Calculated properties

Within DFT-PBEsol, the (10-11) surface of F6 Mg1 Mn2 (R-3) (9.2-Å-thick slab) is found to have a net spin moment of 1.11 μB/atom. Cl3 Fr1 Tl2 (I4/mmm) was studied in DFT-PBEsol, where its formation energy per atom equals -1.26 eV atom⁻¹.